- triclinic S4O11 in P1: HSEsol computed least direct gap 4.17 eV, density 2.02 g/cm³, energy above competing phases 26 meV/atom